Compound  Case  Method  Remark  C 1s core-level shift with respect to C bound to 2 O and another C in gaseous CF₃COOH [eV]
dehydrated a-SiO₂ (strained, exposed Si sites, 1.4 free OH nm⁻²)  C atom (in C2F3O2; bonded to 2 O and C) of reacted CF3COOH (split into C2F3O2 (on Si) and H (on O)), adsorption density 0.69 nm⁻²  PBEsol ΔSCF on r²SCAN+rVV10 geometries  not checked against measurements; one small patch, and a learned potential made the glass; the surface is metastable, as it has a lower form; other products may be lower; less sure, as electrons probably drifted into a level that the hole pulls down  -0.73